Calculated properties

Calculations on the reaction Rh(C2H4)2(acac)* → Rh(CH3C(O)CHC(CH2)O)(C2H4)2* + H* on Rh(211) precovered with 11.2 B per nm² (1.78 nm² cell, acac: acetylacetonate) with optB88-vdW//rev-vdW-DF2 (remark: the same calculation in rev-vdW-DF2 missed its lab check on clean surfaces' barriers; it binds differently on the clean surface) yield a difference in gas-referenced transition-state energy between the covered and clean surfaces (covered − clean) of 0.32 eV.
With RPBE//rev-vdW-DF2, we obtain for the reaction Ru(Me-amd)2(CO)2* → Ru(Me-amd)2(CO)* + CO* on Ru(10-15) precovered with 1.8 Me-amd per nm² (1.69 nm² cell, Me-amd: N,N'-dimethylacetamidinate) (remark: it binds differently on the clean surface) a difference in gas-referenced transition-state energy between the covered and clean surfaces (covered − clean) of 3.09 eV.
With rev-vdW-DF2, we obtain for the reaction Ir(EtCp)(chd)* + O* → Ir(cyclo[C(CHCH3)CHCHCHCH])(chd)* + OH* on Ir(211) precovered with 7.7 O per nm² (1.82 nm² cell, chd: 1,3-cyclohexadiene) (remark: this method missed its lab check on clean surfaces' barriers; the clean surface's cell may differ in width) a difference in gas-referenced transition-state energy between the covered and clean surfaces (covered − clean) of 3.69 eV.
With optB88-vdW//rev-vdW-DF2, we obtain for the elementary step MoF$_5$* → MoF$_4$* + F* on the Si termination of tetragonal MoSi$_2$(112) at 5.6 nm⁻² I precoverage (slab cell with a surface area of 1.24 nm²) (remark: the same calculation in rev-vdW-DF2 missed its lab check on clean surfaces' barriers; the surface itself rearranges; the layer rearranges into a higher form than its reference, and a lower one may exist; the search may have missed a lower arrangement of the layer; it binds differently on the clean surface; further bonds break past the saddle) a difference in gas-referenced transition-state energy between the covered and clean surfaces (covered − clean) of 2.16 eV.
Calculations on the reaction Ti(N(CH3)2)2Cl2* → Ti(CH3NCH2)(N(CH3)2)Cl2* + H* on Si-terminated C54-TiSi2(111) precovered with 7.3 CH3 per nm² (slab cell with a surface area of 1.36 nm²) with r2SCAN+rVV10//rev-vdW-DF2 (remark: the same calculation in rev-vdW-DF2 missed its lab check on clean surfaces' barriers; the layer has a lower arrangement that the search missed; the surface itself rearranges; counts from the reactant's rearranged layer; may include a further rebuilding of the surface; it binds differently on the clean surface) yield a difference in gas-referenced transition-state energy between the covered and clean surfaces (covered − clean) of 1.72 eV.
With optB88-vdW//rev-vdW-DF2, we obtain for the reaction Mo(CH2CHCH2)Cp(CO)2* → MoCp(CO)2* + CH2CHCH2* on Mo(110) precovered with 4.6 NH per nm² (slab cell with a surface area of 1.75 nm²) (remark: the same calculation in rev-vdW-DF2 missed its lab check on clean surfaces' barriers; the barrier may be too high, as the path starts above the reactants' lowest state; the saddle has no imaginary mode on a rigid slab; the clean surface's value is doubtful) a difference in gas-referenced transition-state energy between the covered and clean surfaces (covered − clean) of 0.71 eV.
With optB88-vdW//rev-vdW-DF2, we obtain for the elementary step TaF$_5$* → TaF$_4$* + F* on the Al termination of Al$_3$Ta(110) at 17.2 nm⁻² H precoverage (slab cell with a surface area of 1.4 nm²) (remark: the same calculation in rev-vdW-DF2 missed its lab check on clean surfaces' barriers; the surface itself rearranges; the search may have missed a lower arrangement of the layer; may include a further rebuilding of the surface; it binds differently on the clean surface) a difference in gas-referenced transition-state energy between the covered and clean surfaces (covered − clean) of 1.40 eV.
Calculations on SiH$_3$Cl(ad) → SiH$_3$(ad) + Cl(ad) on Co/Si-terminated CoSi(100) precovered with CO at 3.4 × 10¹⁴ cm⁻² (slab cell with a surface area of 1.17 nm²) with rev-vdW-DF2 (remark: this method missed its lab check on clean surfaces' barriers; the barrier may be too high, as the path starts above the reactants' lowest state; the clean surface's value is doubtful) yield a difference in gas-referenced transition-state energy between the covered and clean surfaces (covered − clean) of -0.02 eV.